DFT results

- O-covered Ru(0001) at a coverage of 7.9 O atoms/nm², starting from the clean surface, in-plane supercell area: 0.76 nm2: r2SCAN+rVV10 no. of broken back bonds (whole cell) 0.0